Simulation summary

GGA-PBEsol run on cubic GaAs, tantalum interstitial, net charge: +2, number of unpaired electrons: 3 finished: on-site force constant of Ta (in any direction) = 8.2 eV/Å²